DFT results

At the DFT-PBEsol level, cubic Li$_2$CdPb (space group Fm$\bar{3}$m) (on the lattice of Li2CdSb) (remark: doubtful) shows an average band velocity magnitude at E$_F$ of 10.63 10⁵ m/s.